Simulation summary

Formula	Space group	System	Theory	Remark	Result
w-AlN	-	W_Al, q = +3, defect density 1×10²⁰ cm⁻³, RTA at 300 K, without phonon-carrier scattering	PBEsol (partly with r²SCAN force constants) + T-matrix and Boltzmann transport	the same calculation in r2SCAN missed its lab check on dopants that give free carriers; the defect's scattering is probably a little low	upper cutoff frequency for 50% of the cumulative phonon thermal conductivity 5.8 THz; cutoff phonon mean free path for 50% accumulation of κ_lat 35 nm
α-cristobalite SiO2(101) with 4.9 single silanols per nm²	-	O atom (in CHCl2HfO2; bonded to C and Hf; one of 2 alike) of the adsorbed product of the step O-HfCl3* + HCOOH → O-HfCl2(O2CH)* + HCl (earlier: HfCl4 binds at O-H and loses Cl as HCl), coverage 0.61 per nm²	r²SCAN ΔSCF on r²SCAN+rVV10 geometries	not checked against measurements; the product may have lower forms	O 1s XPS chemical shift referenced to the O atom bonded to C in the free HCOOH molecule -0.35 eV; initial-state component of the O 1s binding energy shift with respect to O bound to C in gaseous HCOOH 1.06 eV; O 1s final-state shift (screening part only) vs. C-bonded O in HCOOH(g) -1.41 eV
wurtzite ZnO	-	F_O-Vac_Zn associate, charge +1, spin 1, about Cs symmetry, nucleus: F with 3 Zn at 2.05 to 2.06 Å, part of the defect, 3.61 Å from the atom with the most spin	r²SCAN on HSE06 geometries	in a test radical the isotropic part was over 25% off the all-electron value	isotropic ¹⁹F hyperfine coupling constant -1.51 MHz; ¹⁹F dipolar hyperfine coupling T (A∥ = A_iso + 2T) 1.30 MHz
indium zinc oxide (amorphous, 2 In per 1 Zn)	-	In atom (bonded to 5 O; 3.90 Å from the defect) at an O vacancy holding two H (charge +2; as one H on metal and a hydroxyl; the missing O was bonded to 4 In; nearest metals In at 2.1 Å, In at 2.2 Å, In at 2.7 Å, In at 3.1 Å and In at 3.5 Å)	DFT-r2SCAN	not checked against measurements; a learned potential made the glass; without the cell's charged background, about 0.2 eV higher per unit of positive charge; with the core hole its sign may differ	In 1s BE shift (initial state only) vs. mean In BE of the defect-free film 0.17 eV; initial-state indium 1s core-electron binding energy minus that of the same atom without the defect -0.11 eV
the gas-phase dissociative ionization e⁻ + InEt2(hmds) → InEt(hmds) + C2H5⁺ + 2 e⁻	-	hmds: bis(trimethylsilyl)amido	r²SCAN-D4//ωB97X-D3(BJ)	not checked against measurements	thermochemical onset at 0 K 10.42 eV
fluorine interstitial defect in a-In-Zn-O, In/Zn = 1/2	-	charge state -1, fluoride ion, F–In bond lengths 2.16 and 2.23 Å	DFT-r2SCAN	a learned potential made the glass	highest harmonic wavenumber of the defect with the host atoms frozen 342 cm⁻¹; net Bader charge of that fluorine atom -0.80 e
amorphous HfO2 surface with a starting OH density of 6.7 nm⁻², of which 3.3 nm⁻² has been replaced by chlorine	-	reaction OH(surface) + HCl(g) → Cl(surface) + H2O(g), 1.20 nm² surface cell	RPBE//r²SCAN+rVV10	not checked against measurements; a rebuilt layer, which a real surface needn't reach; one patch of a glass that a learned potential made	integral reaction energy at this coverage, averaged from zero coverage -0.36 eV; mean ΔE_rxn from 1.7 nm⁻² up to this coverage -0.21 eV
Mo3Al	Pm-3n	antisite mixing between the sublattices, degree of long-range order η = 0.75, 1 for perfect order, 0 for a random alloy	DFT-PBEsol	-	crystal density 8.74 g/cc; volumetric strain with respect to the ideal crystal with an equal number of sites (error bar of at least 0.5 percentage points) 1.1 %
bare TiN(100)	-	reaction MoO2Cl2 → MoO2Cl2* (between the inhibitors) at a full inhibitor layer of butylamine (bound by BuNH2 → C4H10N* + ½ H2; 5.6 per nm²), 1.78 nm² cell	optB88-vdW//r²SCAN+rVV10	not checked against measurements	energy change of reaction from isolated reactants to adsorbed products -2.72 eV
amorphous In-Ga-Zn oxide (In:Ga:Zn = 2:1:1)	-	O atom (neighbours Ga at 1.86 Å (which has 4 O), In at 2.18 Å (4 O), In at 2.19 Å (5 O), Zn at 2.22 Å (4 O); 2.68 Å from the defect) at an O vacancy holding one H (charge +1; as H on metal; the missing O was bonded to 2 Ga and 1 Zn; nearest metals Ga at 1.8 Å, Zn at 1.9 Å, Ga at 2.6 Å, Ga at 2.7 Å and Ga at 3.7 Å)	HSE06 on r²SCAN geometries	such values missed their lab check; a learned potential made the glass	¹⁷O QCC (C_Q) 3.58 MHz; EFG tensor asymmetry 0.66
gaseous AlClBr	-	name: bromochloroaluminium	ωB97X-D3(BJ)	-	zero-point energy 0.066 eV
Si(110), with one H on each top Si atom	-	reaction Si-H* + SnCl4 → Si-Cl* + SnHCl3, 1.25 nm² cell, gas at 10 Pa	transition-state theory on rev-vdW-DF2//r²SCAN+rVV10	this method missed its lab check on sticking probabilities	log10 of the site-normalized net reaction rate in s⁻¹ at 150 °C, with competing channels neglected -11.3; log10 of the site-normalized net reaction rate in s⁻¹ at 250 °C, with competing channels neglected -9.2; log10 of the site-normalized net reaction rate in s⁻¹ at 350 °C, with competing channels neglected -7.7; log10 of the site-normalized net reaction rate in s⁻¹ at 450 °C, with competing channels neglected -6.6
O vacancy with added S near the amorphous Al2O3/amorphous InGaZnO4 interface	-	within non-crystalline InGaZnO4, 2.4 Å from interface no. 1	DFT-HSE06	one site in one model; a metastable level; the glass itself may hold the carrier; this method missed its lab check	E(+1/0) − EV, with EV of amorphous InGaZnO4 0.79 eV
SiC	P63mc	4H phase, isotropic in-plane tensile strain in (11-20), relaxed along the plane normal	DFT-r2SCAN	-	in-plane normal stress along [0001] at maximum stress (tension positive) 45.6 GPa; tension-positive in-plane direct stress at right angles to [0001] at the highest stress reached 46.9 GPa; minimum Si–C distance at maximum stress among atoms that are neighbors in the unstrained crystal 1.94 angstrom; length of the longest original Si–C bond at the stress maximum 2.24 angstrom
zinc blende AlP	F-43m	C_P	HSE06 + a hydrogenic model with r²SCAN's band mass	not checked against measurements	transition level ε(0/-) measured from the VBM 0.14 eV; transition level ε(0/-) measured down from the CBM 2.14 eV
amorphous In-Ga-Zn-O (In:Ga:Zn = 10:1:1)	-	O atom (neighbours In at 2.14 Å (which has 6 O), Zn at 2.15 Å (5 O), In at 2.17 Å (6 O), In at 2.18 Å (4 O); 2.97 Å from the defect) at an O vacancy holding one H (charge 0; as H on metal; the missing O was bonded to 4 In; nearest metals In at 1.9 Å, In at 2.3 Å, Zn at 2.6 Å, In at 2.8 Å and In at 2.9 Å)	LAK on r²SCAN geometries	not checked against measurements; a learned potential made the glass; it may ionize in a larger cell; this form is never the stable one in HSE06	isotropic hyperfine interaction constant of the ¹⁷O nucleus -46.6 MHz; ¹⁷O hyperfine coupling Axx (smallest-magnitude principal value) -35.3 MHz; principal value of A(¹⁷O) with the second-largest magnitude -35.6 MHz; ¹⁷O hyperfine principal value (largest in magnitude) -68.7 MHz
the aqueous equilibrium [Hf(OH)4(H2O)2] + H2O2 ⇌ [Hf(HO2)(OH)3(H2O)2] + H2O	-	ligand, in any protonation state: peroxide	ωB97M-V/SMD//B3LYP-D4 with 12 explicit outer waters	not checked against measurements, and ωB97M-V/SMD's mean absolute error on binding constants is 1.8 log units	log Keq at 25 °C 4.4; standard Gibbs energy of reaction (ΔrG°) at 25 °C -24.9 kJ/mol
low-density amorphous structure of InGaZnO4 at 5.24 grams per cubic centimetre	-	Zn atom (bonded to 4 O at 1.85 to 2.15 Å), defect-free quenched configuration #4	LAK on r²SCAN geometries	such values missed their lab check; a learned potential made the glass	⁶⁷Zn quadrupole coupling C_Q (eQV_zz/h) -33.6 MHz
2H-CaGe2	-	cell and coordinates from the r²SCAN meta-GGA	r²SCAN + spin-orbit coupling	-	ρ₀λ product along a (constant mean free path approximation) 102 ×10⁻¹⁶ Ω m²; resistivity–mean free path product for transport along c, constant-λ approximation 140 ×10⁻¹⁶ Ω m²; ρλ (constant λ, from direction-averaged σ) 112 ×10⁻¹⁶ Ω m²
zinc-blende ZnS(110), with one H2S for each top Zn, a third of them split into SH and H	-	surface S atom (bonded to H and 3 Zn; 2.2 Å below the surface's top heavy atom; one of 2 alike)	HSE06 ΔSCF on r²SCAN+rVV10 geometries	its lab check passed, but had no case like this; the surface is metastable, as it has a lower form	S 2p3/2 binding energy (referenced to the vacuum level, calibrated to one measured line) 167.70 eV; S 2p3/2 relative binding energy (substrate line set to zero) 1.34 eV
amorphous In-Ga-Zn oxide (In:Ga:Zn = 1:2:1)	-	O atom (bonded to 2 Ga and 1 Zn; 3.06 Å from the defect) at interstitial H (charge +1; as a hydroxyl; nearest metals Ga at 2.5 Å, In at 2.7 Å, Zn at 2.7 Å, In at 2.9 Å and Ga at 2.9 Å)	DFT-r2SCAN	such values missed their lab check; a learned potential made the glass	¹⁷O QCC (C_Q) 5.21 MHz; EFG tensor asymmetry 0.23
O3* → O2* + O* on Ru(10-11)	-	-	harmonic transition-state theory on r²SCAN+rVV10//rev-vdW-DF2	the same calculation in rev-vdW-DF2 missed its lab check on barriers; it probably has a faster way to split; no saddle, as the path falls straight to the products; a reactant or product has no intact minimum	log10 kb (s⁻¹ per site, unit coverages) at 300 °C -11.5
gas-phase ligand exchange Cu(Me-amd) + Zn(C2H5)2 → Cu(C2H5) + Zn(Me-amd)(C2H5)	-	Me-amd: N,N'-dimethylacetamidinate	collision-limit rate theory on PW6B95-D3(BJ)//ωB97X-D3(BJ)	not checked against measurements; no saddle was found, and the real rate may be far lower; the pair may be trapped as a complex	log10 of an upper limit on the rate constant (cm³ molecule⁻¹ s⁻¹) at 100 °C in the high-pressure limit -9.6; log10 of an upper limit on the rate constant (cm³ molecule⁻¹ s⁻¹) at 200 °C in the high-pressure limit -9.5; log10 of an upper limit on the rate constant (cm³ molecule⁻¹ s⁻¹) at 300 °C in the high-pressure limit -9.5; log10 of an upper limit on the rate constant (cm³ molecule⁻¹ s⁻¹) at 400 °C in the high-pressure limit -9.4
pristine RuAl(110)	-	Co atom (in C10H9Co2O4; bonded to 4 C and Co, and to 2 Al and 2 Ru of the surface) of reacted dicobalt hexacarbonyl tert-butylacetylene (split into C10H9Co2O4 (on Al and Ru), 2 × CO (on Ru) and H (on Ru)), surface coverage 1.00 nm⁻²	r²SCAN ΔSCF on r²SCAN+rVV10 geometries	not checked against measurements; other products may be lower; less sure for a transition metal in a compound	core-level Co 2p3/2 binding-energy shift (relative to Co bonded to 5 C and Co in gaseous CCTBA, after adding the adsorbate-free surface's work function) -3.11 eV; initial-state part of the Co 2p3/2 shift (relative to Co bonded to 5 C and Co in gaseous CCTBA, after adding the adsorbate-free surface's work function) -0.99 eV; final-state (screening) part of the Co 2p3/2 shift (relative to Co bonded to 5 C and Co in gaseous CCTBA, after adding the adsorbate-free surface's work function) -2.12 eV